1. Ga3P2As (space group P3m1, No. 156): PBEsol+D3(BJ) E_form -0.31 eV atom⁻¹
2. NiFe3B2 (space group Fmm2, No. 42), (001) biaxial strain, ε = -1%: DFT (LDA) N(E) within ~0.2 eV of EF 0.978 states/eV per atom, spin polarization ratio near the Fermi energy -29.52 %, largest atomic spin magnetic moment 1.488 μ_B, E(ε) − E(0) 1.721 meV per atom, ⟨σ∥⟩ (tension positive) -3.931 GPa
3. AlNb (space group Cmmm, No. 65): WC N(E) within ~0.2 eV of EF 0.454 states/eV per atom, ⟨vF⟩ 5.412 10⁵ m/s
4. Al3P2As (space group P3m1, No. 156): DFT-PBEsol conduction-band effective mass 0.32 m_e
5. NbHfCN (space group R3m, No. 160), (0001) biaxial strain, ε = +1.5%: DFT-PBEsol strain perpendicular to the (0001) plane -1.135 %
6. NiSi2 (nickel disilicide) (space group Fm-3m, No. 225), [001] axis strained uniaxially by -2%: DFT-PBE N(E) within ~0.2 eV of EF 0.293 states/eV per atom, ⟨vF⟩ 6.524 10⁵ m/s
7. hexagonal lithium iodide, (0001) biaxial strain, ε = +1.2%: DFT-PBE E(ε) − E(0) 0.657 meV per atom, ⟨σ∥⟩ (tension positive) 0.292 GPa
8. Sn2PbBaO6 (space group Amm2, No. 38), (100) biaxial strain, ε = -3%: GLLB-SC calculated energy band gap 3.44 eV
9. hcp Tc (space group P63/mmc): DFT-r2SCAN ρλ along the c-axis 3.868 10⁻¹⁶ Ω m²
10. omeiite (OsAs2): GW (G0W0@PBEsol) calculated energy band gap 1.00 eV; vs experiment: optical gap = 0.9 eV (300 K, direct)
11. GaIn3SbP3 (space group R3m, No. 160): DFT-r2SCAN min. optical phonon freq. at Γ (imag. as negative) 59.28 1/cm
12. NiMn3As (space group P4/mmm, No. 123): DFT-PBEsol (remark: not the ground state) E_form 0.78 eV atom⁻¹
13. L10 PtNi (space group P4/mmm, No. 123), AFM stacking of FM (110) layers: DFT-PBEsol volume 12.7 Å^3/atom
14. TiHfPb2O6 (space group I4mm, No. 107): DFT-PBE (remark: doubtful) conduction-band effective mass 0.91 m_e
15. Pb2ZrTiO6 (lead zirconate titanate 50/50) (space group Pmm2, No. 25), (010) biaxial strain, ε = +1.2%: DFT-PBE (remark: doubtful) conduction-band effective mass 0.53 m_e
16. GeSi5 (space group P3m1, No. 156), at 3 GPa: DFT-PBEsol (remark: without LO-TO splitting) highest-frequency Γ mode without LO–TO splitting 515 1/cm
17. InMo3Te3 (space group P6_3/m, No. 176): PET-OMAD-S (machine-learned potential) (remark: without LO-TO splitting) highest-frequency Γ mode without LO–TO splitting 267 1/cm
18. TiSi (titanium monosilicide) (space group Cmmm, No. 65), under uniaxial strain of +2% in the [001] direction, other dimensions fixed: DFT-PBEsol average nearest-neighbor distance ⟨dNN⟩ 2.643 angstrom, shortest Ti–neighbor distance in the first coordination shell 2.643 angstrom, maximum distance from Ti to its first-shell neighbors 2.829 angstrom
19. TiZrLaLiO6 (space group P2/m, No. 10): DFT-HSE06 calculated Eg (direct) 3.755 eV
20. HfRuV2S8 (space group P2/m): MACE-MPA-0 (machine-learned potential) B0 77 GPa
21. In4N2PSb (space group Cm, No. 8), (001) biaxial strain, ε = -1%: DFT-r2SCAN N(E) within ~0.2 eV of EF 0.142 states/eV per atom, E(ε) − E(0) 1.478 meV per atom, ⟨σ∥⟩ (tension positive) -1.101 GPa
22. Sn2GeSi5 (space group Cm, No. 8): WC calculated energy band gap 0.00 eV
23. ZrPtS4 (space group C2/m): PET-OMat-S+D3(BJ) (machine-learned potential) min. optical phonon freq. at Γ (imag. as negative) -83.67 1/cm
24. Sb5AlP6 (space group Pm, No. 6): DFT (LDA) N(E) within ~0.4 eV of EF 0.200 states/eV per atom